First-principles data

B10Hf4Li2Mg2Na (P3m1) | DFT (r2SCAN) | net magnetization: 0.00 Bohr magnetons per atom
Al2BeMgN6Si2 (P21) | DFT (r2SCAN) | net magnetization: 0.00 Bohr magnetons per atom
Al2Ca3Li2Mg2N6 (P21/c) | r²SCAN+rVV10 | modulus of rigidity: 92 GPa | tensile modulus: 219 GPa
C6Sn2Ta9 (Cm), no spin | DFT (r2SCAN) | E_form: -0.48 eV/atom
K5Bi4InTeS9 (R3m) | r²SCAN+rVV10 | E_form: -0.94 eV/atom
C3Mo2Tc2(20-23) slab (P-6m2) | DFT (r2SCAN) | E_surf: 3.40 J/m²
BFeSi(11-1) slab (C2/m) | DFT (r2SCAN) | work function Φ: 4.94 eV
GaN4NaSi2 (I-4) | hybrid DFT (HSE06) | calculated band gap Eg: 4.12 eV
α-boron oxide | HSEsol | calculated Eg (direct): 8.71 eV | theoretical density: 2.58 g/cm³ | ΔE vs. competing phases: 40 meV atom⁻¹ [measured: density = 2.56 g/cm³ (B2O3-I (hexagonal))]
PbTiO3 (Fd-3m) | hybrid DFT (HSE06) | theoretical density: 7.56 g/cm³ | ΔE vs. competing phases: 224 meV atom⁻¹ [measured: PbTiO3 (P4mm): density = 7.9 g/cm³ (single crystal)]
Er2CoSbI2 (P3m1) | r²SCAN+rVV10 | theoretical density: 7.26 g/cm³ | ΔE vs. competing phases: 95 meV atom⁻¹
CuHfHgLiO4 (P2/c) | DFT (r2SCAN) | E_form: -2.01 eV/atom
BeHf5N3 (P3m1) | DFT (r2SCAN) | calculated band gap Eg: 0.00 eV
Al2In4N4NaZr8 (Pmm2) | DFT (PBEsol) | volume per atom: 18.9 Å³/atom
Zn5S3F4 (P-4m2) | r²SCAN+rVV10 | theoretical density: 4.27 g/cm³ | ΔE vs. competing phases: 43 meV atom⁻¹ | cohesive energy (E_coh): 3.52 eV/atom
CdF2H2HgO2 (P21) | HSE06+D3 | volume per atom: 11.8 Å³/atom
AsBaO6V (P21/c) | DFT (r2SCAN) | net magnetization: 0.00 Bohr magnetons per atom
BrH2Sc (Pca21) | DFT (r2SCAN) | E_form: -1.02 eV/atom
C8Sn5Ta4Ti8 (P-6m2) | DFT (r2SCAN) | E_form: -0.78 eV/atom
Al8Ge2Pd4Rh5Ru (I-4m2) | DFT (r2SCAN) | net magnetization: 0.00 Bohr magnetons per atom
TcTi (Pm-3m) | DFT (r2SCAN) | theoretical density: 8.20 g/cm³ | cohesive energy (E_coh): 6.00 eV/atom | total DOS at the Fermi energy: 0.791 per eV per atom
calcium scandate(001) slab (Pnma) | r²SCAN+rVV10 | E_surf: 1.39 J/m²
Nb3O20Ru7(010) slab (Cmm2), slab: large | DFT (r2SCAN) | H adsorption energy (r2SCAN): -0.39 eV
Ga15MnO48Y16 (P-1) | r²SCANh (remark: the magnetic order is undecided) | net magnetization: 0.05 Bohr magnetons per atom
C2HfV2(0001) slab (R-3m) | DFT (r2SCAN) | E_surf: 2.44 J/m²
AgAlHg2Te4 (I-42m), interstitial hydrogen atom (H_i) | the study of a defect (r²SCAN, against HSE06's band edges) | defect formation energy (DFE) with EF at the center of the band gap, under defect-favoring growth conditions: 1.40 eV
Hf3N2P2 (R-3m) | DFT (r2SCAN) | modulus of rigidity: 88 GPa | tensile modulus: 223 GPa
GdHg10LiS8Se4 (P1) | r²SCAN+rVV10 | volume per atom: 26.5 Å³/atom
As16Ba15GdKSr7(001) slab (P1) | DFT (r2SCAN) | E_surf: 0.43 J/m²
ClCrTb8Te13(001) slab (Cmc21) | DFT (r2SCAN) (remark: on the Te side of (001), N next to Tb, H to Tb and Te) | activation barrier Ea for NH3(ads) dissociation calculated with the r2SCAN functional: 1.58 eV | energy barrier for dissociating gaseous NH3 on the surface (r²SCAN): 0.48 eV | energy of dissociatively adsorbed NH3 with adjacent fragments, using the r²SCAN functional: 0.00 eV | r²SCAN transition state energy for dissociative chemisorption of NH3: 0.48 eV
KMnO12TeTl3V2 (P1) | hybrid DFT (HSE06) | calculated Eg (direct): 2.63 eV
AlBi2O2Ti7 (I4/mmm) | DFT (r2SCAN) | theoretical density: 6.83 g/cm³ | cohesive energy (E_coh): 4.96 eV/atom | total DOS at the Fermi energy: 0.587 per eV per atom